Calculations on Sc3NiRh2 (P4/mmm) with r²SCAN yield an interband part of Im ε(ω) at a photon energy of 0.5 eV of 103, an interband part of Im ε(ω) at a photon energy of 0.75 eV of 42, an interband part of Im ε(ω) at a photon energy of 1 eV of 26, an interband part of Im ε(ω) at a photon energy of 1.25 eV of 20, an interband part of Im ε(ω) at a photon energy of 1.5 eV of 13 and an interband part of Im ε(ω) at a photon energy of 2 eV of 8.8.
Calculations on orthorhombic potassium monophosphide (P2_12_12_1, No. 19) with r2SCAN+rVV10 yield a number of electrons in occupied 3p states per K atom of 6.0, an occupied K 3p band center relative to the valence band maximum of -14.78 eV, a number of electrons in occupied 3p states per P atom of 4.0 and an occupied P 3p band center relative to the valence band maximum of -2.62 eV.
Calculations on monoclinic KCaGeCl5 (C2/c, No. 15) with r2SCAN+rVV10 shifted to the HSE06 gap yield a direct-transition absorption onset at α = 1 × 10⁴ cm⁻¹ of 4.75 eV, a theoretical E_onset − E_g of 0.05 eV, a direct-transition absorption onset at α = 10 × 10⁴ cm⁻¹ of 4.92 eV, an absorption coefficient at 589 nm from direct transitions of 0.00 per μm and an ideal solar cell efficiency for a 0.5 μm thick absorber with direct absorption only of 0.0 %.
With r2SCAN shifted to the HSE06 gap, we obtain for triclinic SrCa2SbO6 (P1, No. 1) a refractive index at 589 nm at 13° to the c axis of 2.22, a 589 nm index of refraction with vibration direction approximately normal to (100) of 1.93 and a refractive index n at 12° from [010] (λ = 589 nm) of 2.40.
With r²SCAN, we obtain for orthorhombic Tl3SbO7 (Cmcm, No. 63) a cell volume per atom of 13 A^3/atom.
With HSE06, we obtain for tetragonal Ag2IrF6 (P4_2/mnm, No. 136) a theoretical minimum direct band gap of 1.82 eV.
Calculations on FeScTeO6 (P42nm) with r2SCAN+U yield a C11 of 255 GPa, a C12 of 163 GPa, a C13 of 133 GPa, a C33 of 400 GPa, a C44 of 93.3 GPa and a C66 of 183 GPa.
Calculations on Sr3Mg4Pd4 (Immm) with r²SCAN yield a ⟨V_Bader⟩(Sr) of 19.9 Å3, a ⟨V_Bader⟩(Mg) of 9.1 Å3 and a ⟨V_Bader⟩(Pd) of 40.8 Å3.
Calculations on CaMg12 (I4/mmm) with r²SCAN yield a bulk modulus of 37 GPa.
Calculations on tetragonal Sr2MgPd3Sb4 (P-4m2, No. 115) with r²SCAN yield a theoretical band gap including spin-orbit coupling of 0.00 eV.
With r2SCAN+rVV10, we obtain for tetragonal TlPbAcBr6 (P4_2nm, No. 102) an energy above hull (E_hull) of 120 meV/atom, a cohesive energy per atom of 3.54 eV atom⁻¹, a crystallographic density D_x of 5.03 g/cm3 and a DFT+SOC formation energy of -1.463 eV atom⁻¹.
With r²SCAN, we obtain for monoclinic LiGeTaO5 (C2/c, No. 15) a number of electrons in occupied 2p states per O atom of 5.0 and an occupied O 2p band center relative to the valence band maximum of -2.25 eV.